| Formula | Symmetry | System | Theory | Remark | Result |
|---|---|---|---|---|---|
| monoclinic HfO2 | P2_1/c | (F_O–Zr_Hf) defect complex, charge -1, on the O site with 3 Hf at 2.04 to 2.14 Å, atom: F with 2 Hf at 2.15 to 2.24 Å, 1 Zr at 2.26 Å and 6 O at 2.46 to 2.78 Å, part of the defect | HSE06 ΔSCF on r2SCAN geometries | such values missed their lab check, which had only other elements | F 1s core-level binding energy shift relative to substitutional F on the O site in charge state +1 -0.82 eV |
| bare monoclinic ZrO2(-111) | - | F atom (in F4W; bonded to W; one of 2 alike) of the adsorbed product of the step WF5* → WF4* + F* (earlier: WF6 dissociates at its bond to F), coverage 0.75 per nm² | r2SCAN ΔSCF on r2SCAN+rVV10 geometries | not checked against measurements; the product may have lower forms | F 1s core-electron binding energy shift (ΔCEBE) relative to F bound to W in an isolated WF6 molecule -2.76 eV; F 1s BE shift, initial-state part (reference: F bonded to W in gas-phase WF6) -1.53 eV; final-state term of ΔBE(F 1s) vs. gas-phase WF6 (reference F bonded to W) -1.23 eV |
| clean AlN(10-10) surface | - | F atom (in F4Mo; bonded to Mo, and to Al of the surface; F-Mo 2.17 Å, F-surface Al 1.79 Å; one of 2 alike) of reacted MoF6 (split into F4Mo (on Al and N) and 2 × F (on Al)), surface coverage 1.08 nm⁻² | PBEsol ΔSCF on r2SCAN+rVV10 geometries | not checked against measurements; other products may be lower; less sure, as electrons probably drifted into a level that the hole pulls down | F 1s core-electron binding energy shift (ΔCEBE) relative to F bound to Mo in an isolated MoF6 molecule -2.43 eV |
| β-Si3N4 (0001) with surface densities of 6.0 nm⁻² for NH2 and 6.0 nm⁻² for NH | - | F atom (in ClF, which has no bond to the surface; bonded to Cl; accepting an H bond from N) of reacted ClF3 (split into ClF2 (with no bond to the surface) and F (on N)), surface coverage 0.67 nm⁻² | r2SCAN ΔSCF on r2SCAN+rVV10 geometries | not checked against measurements; other products may be lower; less sure, as electrons probably drifted into a level that the hole pulls down | F 1s core-level shift vs. the mean of the 3 F atoms bonded to Cl in gas-phase ClF3 -4.68 eV; final-state (screening) contribution to the F 1s binding-energy shift relative to F bonded to Cl in gaseous ClF3, averaged over 3 such atoms -1.54 eV |
| NH2/NH3-terminated GaN(0001) (3:1, one adsorbate on each top Ga atom) | - | F atom (in C5HF6O2, which has no bond to the surface; bonded to C; one of 6 alike) of reacted hexafluoroacetylacetone (enol) (split into C5HF6O2 (with no bond to the surface) and H (on N)), surface coverage 0.95 nm⁻² | PBEsol ΔSCF on r2SCAN+rVV10 geometries | not checked against measurements; the slab has an unscreened polarization field; other products may be lower | ΔEB(F 1s) vs. F bonded to C in gas-phase Hhfac, mean of 6 alike atoms -2.39 eV |
| hydroxylated wurtzite ZnO(0001) (5.6 bridging OH/nm²) | - | F atom (bonded to Cl; accepting an H bond from O) of intact adsorbed ClF3, surface coverage 0.92 nm⁻² | PBEsol ΔSCF on r2SCAN+rVV10 geometries | not checked against measurements; the slab has an unscreened polarization field; partly dissociated, with a bond stretched by over 18%; at best metastable, as a reacted form is lower; a bond of the surface opens; less sure, as electrons probably drifted into a level that the hole pulls down | F 1s CLS (ref. F bonded to Cl in ClF3 gas, heavy-neighbour distance 1.61 Å) -7.97 eV |